DFT results

SbSeBr (space group P-3m1, trigonal) was studied in r2SCAN+D4, where its shear elastic modulus equals 12 GPa and its E equals 31 GPa.

La2NiCu2 (space group C2/m) was studied in r2SCAN, where its shear elastic modulus equals 17 GPa and its E equals 47 GPa.